Calculated properties

* Au2Ga2Sn in P63/mmc: r²SCAN magnetization M 0.00 μ_B/atom
* B2 HfRu in Pm-3m: r²SCAN magnetization M 0.00 μ_B/atom
* Ba2NiTaO6 in Fm-3m: r²SCAN+U magnetization M 0.10 μ_B/atom
* orthorhombic CsBaCl3 in Cmcm: r²SCAN+rVV10 magnetization M 0.00 μ_B/atom